Within r2SCANh, monoclinic Ni2V4MoO15 (C2/m) is found to have a band gap calculated with the r2SCANh hybrid functional of 3.01 eV.

Within r2SCANh, orthorhombic GdSc22CrTe12Se24 (Pmm2) is found to have a band gap calculated with the r2SCANh hybrid functional of 1.38 eV.